With r²SCAN+rVV10, we obtain for Pd₇Se₂(100) with a Pt(111) overlayer, coincidence cell 2 a separation work of 2.57 J/m^2, a shortest film–substrate distance of 2.64 Å and a contact potential difference Φ(Pt) − Φ(Pd₇Se₂) of 0.632 eV.

Calculations on Rb₂S(110) with an AlP(110) overlayer with r²SCAN+rVV10 yield a separation work of 0.860 J/m^2, a shortest film–substrate distance of 2.26 Å and an interfacial dipole shift of 3.14 eV.